Calculated properties

We ran vdW-DF3-opt1 on Y6C3Se2S (No. 12) and found that its V/N is 19 A^3/atom.